Formula	Space group	Case	Method	Maximum S²σ/τ at room temperature [×10¹⁰ W/(m K² s)]	Maximum S²σ/τ at 600 K [×10¹⁰ W/(m K² s)]	Maximum S²σ/τ at 900 K [×10¹⁰ W/(m K² s)]
BaSnSi3O9	P-6c2	electrons	r2SCAN+SOC	3.0	8.0	15